CdAs2 in I4122, -1.6% uniaxial strain along [001] / r2SCAN / volume 25.3 Å^3/atom
orthorhombic Sc<sub>3</sub>Zr<sub>3</sub>Ru<sub>3</sub>CuPt<sub>2</sub> in Imm2, No. 44 / HSE06 / volume 17.2 Å^3/atom
orthorhombic Y<sub>2</sub>HfTi<sub>3</sub>Ir<sub>4</sub> in C222, No. 21 / HSE06 / volume 19.7 Å^3/atom
tetragonal YPd<sub>2</sub>B<sub>2</sub>C in I4/mmm, No. 139 / r2SCAN / volume 12.7 Å^3/atom